According to CAM-B3LYP, ordered ZnS<sub>0.25</sub>Se<sub>0.5</sub>Te<sub>0.25</sub> [P3m1] has a calculated band gap of 3.93 eV.
At the hybrid DFT (HSE06) level, Ta2Pt [I4/mcm] shows a calculated band gap of 0.00 eV.
According to r2SCAN+D3(BJ), AlCrO2Cl2 [No. 25] (remark: without LO-TO splitting) has a highest zone-center phonon of 709 cm⁻¹.
According to DFT-PBEsol, ScHf2Cu3 [P4/mmm] (on the lattice of ScHf2Rh3) has a resistivity times mean free path, ρλ (along c) of 12.08 10⁻¹⁶ Ω m².
According to DFT (r2SCAN), Co<sub>2</sub>GdIrPt<sub>2</sub> [Imma] has a density of states within about 0.4 eV of the Fermi level of 0.806 states/eV per atom, a spin polarisation near the Fermi level of -39.05 % and a largest spin moment on one atom of 6.970 μB.
At the r2SCAN+D3(BJ) level, Al<sub>5</sub>As<sub>4</sub>In<sub>2</sub>P<sub>3</sub> [R3m] shows a volume of 23.0 Å³ per atom.
At the DFT-PBEsol level, CGe<sub>2</sub> [I4<sub>1</sub>/amd] shows a formation energy of 0.59 eV per atom.
According to AM05+U, AgAl<sub>2</sub>CuSe<sub>4</sub> [I-42m] has a calculated band gap of 0.84 eV.
At the DFT (r2SCAN) level, ordered Ga<sub>0.5</sub>Al<sub>0.5</sub>P<sub>0.375</sub>As<sub>0.625</sub> [Cm] (remark: without LO-TO splitting) shows a highest zone-center phonon of 435 cm⁻¹.
At the PET-OMat-S (machine-learned potential) level, Al3P2As [Imm2] shows a bulk modulus of 77 GPa.
According to AM05, Cs<sub>2</sub>N<sub>2</sub>Te [R-3m] has a volume of 35.8 Å³ per atom.
At the DFT-PBEsol level, SnNi3Ge2 [P6/mmm] shows a volume of 14.6 Å³ per atom.
According to hybrid DFT (HSE06), BaZrP2O8 [P-3m1] has a lattice constant a of 5.273 Å, a lattice constant c of 7.602 Å, a density of 3.796 g/cm³ and a mean distance to the nearest neighbour of 1.691 Å.
At the hybrid DFT (HSE06) level, YScAu2Ge2 [P3m1] (+1.6% biaxial strain in the (0001) plane, other dimensions held) shows a calculated band gap of 0.00 eV.
At the DFT (LDA) level, Pb5S3Se2 [Immm] (remark: doubtful: the gap is so narrow that the bands may be inverted) shows a hole mass (harmonic mean over directions) of 0.091 m_e.
According to DFT (r2SCAN), RbCaCl3 [Pm-3m] has a volume of 31.0 Å³ per atom.
According to r2SCAN+D3(BJ), double perovskite La<sub>2</sub>LiNbO<sub>6</sub> has a formation energy of -3.36 eV per atom.
At the rVV10 level, HfMgN<sub>2</sub> [R-3m] (ε_[0001] = -1.5%, uniaxial) shows a volume of 11.4 Å³ per atom.
According to optB88-vdW, Al<sub>2</sub>As<sub>4</sub>BIn [P3m1] (remark: doubtful: it includes the strain energy of another functional's geometry) has a formation energy of -0.12 eV per atom.
According to DFT-PBEsol, ordered Cs<sub>2</sub>S<sub>0.5</sub>Se<sub>0.5</sub> [P4/mmm] has a calculated smallest direct gap of 1.921 eV.
At the DFT (LDA) level, chalcopyrite GeP<sub>2</sub>Zn shows a calculated band gap of 1.10 eV. Experimentally, it has a band gap of 2.2 eV (chalcopyrite, 0 K, direct).
At the HISS+SOC level, MnSbTi [P4/nmm] shows a calculated band gap of 0.00 eV.
According to SevenNet-l3i5+D3(BJ) (machine-learned potential), ordered Cd<sub>0.25</sub>Zn<sub>0.75</sub>S<sub>0.75</sub>Se<sub>0.25</sub> [Pmm2] (remark: without LO-TO splitting) has a highest zone-center phonon of 309 cm⁻¹.
At the DFT-PBEsol level, KNaS [P4/nmm] (remark: without LO-TO splitting) shows a highest zone-center phonon of 207 cm⁻¹.
According to DFT-PBEsol, BaCuGaNi [R3m] has a density of states within about 0.2 eV of the Fermi level of 0.707 states/eV per atom, a mean Fermi velocity of 4.211 10⁵ m/s, a Drude plasma energy (mean over directions) of 4.494 eV, a Drude plasma energy (in the basal plane) of 5.108 eV, a Drude plasma energy (along c) of 2.900 eV and a resistivity times mean free path, ρλ (mean over directions) of 12.39 10⁻¹⁶ Ω m².
According to rev-vdW-DF2, Ag<sub>4</sub>Cl<sub>5</sub>Na [I4/mmm] (remark: doubtful: it includes the strain energy of another functional's geometry) has a formation energy of -0.81 eV per atom.
According to MS0, CdK<sub>2</sub>Te<sub>4</sub>Th [P2/m] has an electron effective mass of 0.57 electron masses.
At the OFR2 level, Hf<sub>2</sub>N<sub>3</sub>Nb<sub>2</sub> [Imm2] (remark: doubtful: it includes the strain energy of another functional's geometry) shows a formation energy of -1.47 eV per atom.
At the PET-MAD-S 1.6 (machine-learned potential) level, BrClF<sub>2</sub>Pb<sub>2</sub> [P4mm] (remark: without LO-TO splitting) shows a highest zone-center phonon of 280 cm⁻¹.
According to DFT-PBEsol, AgBiSn [F-43m] has a lowest optical phonon at the zone centre (negative if imaginary) of 71.07 cm⁻¹.
According to r2SCAN+D4, BC<sub>4</sub>CuN<sub>4</sub> [P-43m] (ε_[001] = -3%, uniaxial) (remark: without LO-TO splitting) has a highest zone-center phonon of 2330 cm⁻¹.
At the DFT-PBEsol level, CrTa<sub>3</sub> [Immm] (same cell size and shape as V<sub>3</sub>Cr) shows a lowest optical phonon at the zone centre (negative if imaginary) of 169.1 cm⁻¹.